| Formula | Space group | Functional | Result |
|---|---|---|---|
| NaTl4Np3S8 | R-3m | r2SCAN+rVV10 | saturation magnetisation μ_0M_s 0.28 T; spin polarisation P(E$_F$) 100 % |
| monoclinic K$_2$MgMnBr$_6$ | #14 | r2SCAN+U+rVV10 | mean Bader atomic volume of potassium 21.1 Å^3; mean Bader atomic volume of magnesium 6.0 Å^3; mean Bader atomic volume of manganese 12.3 Å^3; mean Bader atomic volume of bromine 37.2 Å^3 |
| trigonal BiPtAlO$_6$ | #163 | r2SCAN | wavelength at the reflectance minimum 490 nm; reflectivity at the dip wavelength 16 % |
| monoclinic Na$_2$MnV$_2$Se$_6$ | #12 | r2SCAN | site-projected magnetic moment of Mn 3.60 μ_B; site-projected magnetic moment of V 1.82 μ_B |
| C12H30O24Sm2 | P-1 | r2SCAN+rVV10 | in-plane electron effective mass 5.9 m0; DOS effective mass m$_d$* of the conduction band 7.5 m0; effective density of states at the conduction band edge at 300 K 5.1e+20 cm^-3; gap to the next-higher conduction band 0.72 eV; hole mass 15 m0; in-plane hole effective mass m*$_h$,∥ 11 m0 |
| orthorhombic Zr$_3$RhN | #63 | r2SCAN | real part ε$_1$ of the complex permittivity for 633 nm light -2.8; imaginary part of the relative permittivity at 633 nm 19 |
| SrPtAl | P4/nmm | r2SCAN | width of the hyperbolic region 0.31 eV; absorptive part ε$_2$ of the interband dielectric function averaged from 800 to 2500 nm 20 |
| MnAu12Zn3 | P-6m2 | r2SCAN | DOS(E$_F$) 0.28 per eV per atom |